formula	space group	system	functional	remark	electron band mass [m0]
rhombohedral KAgLi2Ta2Nb2O12	R3	-	DFT-PBE	-	2.70
In3GaSe3S	Pm	-	PBE+D3	-	0.09
Lu4MgHgS8	F-43m	-	mBJ	-	0.29
monoclinic ordered Hf0.5Zr0.5S1.25Se0.75	Cm	2D sheet, layer number N = 1	DFT (LDA)	-	0.34
rhombohedral ordered MgSi0.5Ge0.5O3	R3	-	DFT-PBE	-	0.39
rhombohedral CrCl3	R-3	-	rev-vdW-DF2	-	2.52
tetragonal Sr2ScVO6	I4/m	-	DFT-PBE	doubtful	0.92
rhombohedral ordered Cd0.5Mg0.25Zn0.25SnO3	R3	-	PBE+D3(BJ)	-	0.18
rhombohedral Sc4O3Se3	R32	-	DFT-PBE	-	2.10
monoclinic ordered Mg0.125Zn0.125Cd0.75S0.375Se0.625	Cm	-	DFT-PBE	-	0.10
monoclinic ordered Ga0.4Al0.6As0.4Sb0.2P0.4	Cm	-	DFT-PBE	-	0.11
orthorhombic Ta2NbN5	Cmc2_1	-	DFT-PBE	-	0.41
monoclinic SnGeSi4O12	C2	-	DFT-PBE	-	0.78
trigonal ordered In0.5Ga0.5S	P-3m1	2D sheet, 3 monolayers	PBE+D3(BJ)	-	0.20
rhombohedral Hf3SSe5	R3	-	rSCAN	-	0.51
red lead (Pb3O4)	-	-	DFT-PBE	-	0.34